Within MACE-MPA-0 (machine-learned potential), Hf2PdP2 (P63/mmc) is found to have a lowest optical phonon at the zone centre (negative if imaginary) of -53.26 cm⁻¹. Within hybrid DFT (HSE06), the (001) surface of AuAlS2 (C2/c) (5.8 Å film) is found to have a mean distance to the nearest neighbour of 2.289 Å, a distance between the film's outermost nuclei of 4.333 Å and a shortest distance between two atoms of 2.274 Å.